Calculated properties

WGd6O12 [R-3, rhombohedral]
functional: HSE06
calculated least direct gap: 4.45 eV
calculated band gap with spin-orbit coupling: 4.27 eV

Sc3Ni4Ge4 [Immm]
functional: r²SCAN
net moment: 0.00 μB per atom

Ru4Cu3YO12 [Im-3, cubic]
functional: r²SCAN
density: 7.10 g/cm³
energy above competing phases: 51 meV/atom
cohesive energy: 5.11 eV/atom
states at Fermi level: 0.39 per eV per atom

Bi3Ga4As [I-42m, tetragonal]
functional: r2SCAN+rVV10
density: 7.02 g/cm³
cohesive energy: 2.93 eV/atom
states at Fermi level: 0.01 per eV per atom

InGeTe3 [R-3, rhombohedral]
functional: HSE06
calculated least direct gap: 1.28 eV

Zr3Lu4O12 [P-1, triclinic]
functional: DD-r2SCANH with spin-orbit coupling
excess of the least direct gap over the band gap by DD-r2SCANH: 0.11 eV

Sr2GaSbO6 [I4/m], (110) surface
functional: r²SCAN
surface energy: 1.35 J/m²

Al4CO4 [Cmc21]
functional: Boltzmann equation in r2SCAN
share of the lattice thermal conductivity that is tunnelling between modes in r2SCAN at 300 K: 0.55 %
ratio of the best direction's lattice thermal conductivity to the worst's at 300 K by the Boltzmann equation in r2SCAN: 1.61
lattice thermal conductivity in its worst direction at 300 K by the Boltzmann equation in r2SCAN: 37.10 W/(m K)
mean width of the phonons, as a share of their frequency, in r2SCAN at 300 K: 0.4 %
mean lattice thermal conductivity at 300 K by the Boltzmann equation in r2SCAN: 47.73 W/(m K)

(22-1)-oriented Sn6S5 surface [C2/m, monoclinic]
functional: r2SCAN+rVV10
work function: 4.12 eV

(100)-oriented PtTi2 surface [Fd-3m, cubic]
functional: r²SCAN
surface energy: 2.16 J/m²

YPdAl [Pnma], (210) surface
functional: r²SCAN
work function: 3.61 eV

RhCa3C4 [C2/m, monoclinic]
functional: r2SCAN, from the optical spectrum
plasma energy of the free electrons: 2.53 eV